Simulation summary

We ran HSE06 hybrid DFT on a V_N–H pair near the SiO2/GaN(1-100) heterointerface (z = 0.5 Å into GaN, with z = 0 at interface 1) (remark: one site in one model; includes a wider rearrangement of the stack; its depth differs with its charge; this method missed its lab check) and found that its thermodynamic charge transition level ε(+2/+1) referenced to the GaN valence band maximum is 2.40 eV and its thermodynamic charge transition level ε(+1/0) referenced to the GaN valence band maximum is 2.49 eV.
We ran HSE06 hybrid DFT on interstitial O near the Al2O3/GaN(0001) interface (0.1 Å into the amorphous Al2O3 from interface 2, the N face, (000-1), of GaN against Al2O3, bonded to 3 Al at charge 0, bonded to 3 Al at charge -2) (remark: one site in one model; a metastable level; includes a wider rearrangement of the stack; the defect moves or rebonds away from this site; not converged with the cell's size; its depth differs with its charge; this method missed its lab check) and found that its thermodynamic charge transition level ε(0/-1) referenced to the GaN valence band maximum is 2.00 eV, its thermodynamic transition level (0/-1), energy below the conduction band edge of GaN is 1.21 eV, its Et − Ev (0/-1), a-Al2O3 is 3.28 eV, its trap depth below the conduction band of amorphous Al2O3, 0/-1 transition is 2.16 eV, its thermodynamic charge transition level ε(-1/-2) referenced to the GaN valence band maximum is 1.09 eV and its thermodynamic transition level (-1/-2), energy below the conduction band edge of GaN is 2.12 eV.